We ran PBE on a neutral As monovacancy (VAs) (site 1 of 2) in monoclinic ordered GaP0.5As0.5 (#8) (32-site supercell, all Δμ = 0 relative to the elemental phases) and found that its formation energy is 3.23 eV.

When tetragonal ordered MgTe0.5Se0.5 (#115) is calculated with r2SCAN+D3(BJ) (remark: doubtful: it includes the strain energy of another functional's geometry), the alloy formation enthalpy from the F-43m parent compounds MgTe and MgSe is 20.11 meV per atom.

We ran PBEsol on substitutional Ti on the Sc site (TiSc) (4-fold site) in monoclinic ScAlO3 (scandium aluminate) (#8) (25% Ti doping) and found that its net spin magnetisation per cell is 1 Bohr magnetons and its largest atomic spin magnetic moment is 0.559 Bohr magnetons.

When a 2D slab of alpha-gallium germanium telluride (1-layer slab) is calculated with PBE+D3(BJ), the formation energy is -0.16 eV atom⁻¹.

We ran r2SCAN+rVV10 on trigonal ordered In0.75Ga0.25Se (#156) (remark: doubtful: it includes the strain energy of another functional's geometry) and found that its formation energy is -0.64 eV atom⁻¹.

We ran PBEsol on the (11-20) surface plane of rhombohedral BeZnS2 (#160) (7.2 Å thick layer) and found that its specific surface energy is 0.52 J/m2.

We ran PBEsol+D3 on the (110) surface plane of cubic aluminum nitride (#216) (4.7 Å thick layer) (remark: doubtful: it includes the strain energy of another functional's geometry) and found that its specific surface energy is 2.91 J/m2.

When a 2D slab of monoclinic Hf2ZrSe4Te2 (#12) (number of layers: 2) is calculated with PBE+D3(BJ), the vacuum work function is 4.97 eV.